DFT results

## reaction Ti(N(CH3)2)2* → Ti(CH3NCH2)(N(CH3)2)* + H* on Si/Ti-terminated C54-TiSi2(131) (axes a < b < c)
harmonic transition-state theory on r2SCAN+rVV10//rev-vdW-DF2 results
remark: the same calculation in rev-vdW-DF2 missed its lab check on barriers
log10(k1/s⁻¹), forward step, T = 200 °C: 7.6
log10(k1/s⁻¹), forward step, T = 300 °C: 8.3
log10(k1/s⁻¹), forward step, T = 400 °C: 8.9
base-10 logarithm of the per-site reverse rate constant in s⁻¹ at 300 °C and unit coverages: 8.9